Computed values

| Compound | Space group | System | Method | Remark | Result |
|---|---|---|---|---|---|
| CaAuGa | - | (100) thin film, ~8 Å thick, indexed on the ordered crystal's axes, outermost Ca replaced by Y | hybrid DFT (HSE06) | - | calculated band gap 0.00 eV |
| TeO3 | R-3c | Zr substituting for Te, 1 in 8 | DFT (PBEsol) | - | net spin moment of the cell 2 μB; largest spin moment on one atom 0.126 μB |
| ordered Hf0.5Zr0.5Fe2 | F-43m | ruthenium atom occupying an iron lattice site (Ru_{Fe}), 1 in every 16 substituted | v2-sregTM | - | density of states within about 0.4 eV of the Fermi level 0.765 states/eV per atom; spin polarisation near the Fermi level -10.36 %; net spin moment of the cell 24.63 μB; largest spin moment on one atom 1.946 μB |
| FeNi5P | P4/mmm | - | r²SCAN+SOC | - | density of states within about 0.4 eV of the Fermi level 0.477 states/eV per atom; largest spin moment on one atom 3.343 μB; largest orbital moment on one atom, in size 0.046 μB |
| FeCuSbAsO6 | R3 | - | DFT (PBEsol) | - | formation energy -1.08 eV/atom |
| BaIn2Sb | P4mm | neutral Sb vacancy, 32-atom cell, from the pure elements | DFT (LDA) | doubtful: it includes the strain energy of another functional's geometry | formation energy 2.03 eV |
| AgSn5Sb4 | I4/mmm | (100)-oriented surface, 9.0 Å thick | PET-MAD-S 1.6 (machine-learned potential) | - | surface energy 0.36 J/m2 |
| B1 hafnium mononitride | - | copper atom occupying a hafnium lattice site (Cu_{Hf}), 1 in every 27 substituted | DFT (PBEsol) | doubtful | substitution energy 3.92 eV |
| SrPdF6 | R-3m | (11-20) surface, 14.5 Å film | TASK | - | electron affinity 6.47 eV |
| InBi3SSeTe4 | Cm | - | r²SCAN+D3(BJ) | - | mean distance from In to its 4 nearest neighbours 2.965 Å; mean distance from Bi to its 4 nearest neighbours 2.971 Å |
| MgAlGaSnAs4 | I-4 | - | DFT (r2SCAN) | - | calculated band gap 1.22 eV |
| Ru3Pt2Ag | Cm | (010)-oriented surface, 5.4 Å thick | mBEEF | - | density of states within about 0.2 eV of the Fermi level 1.046 states/eV per atom |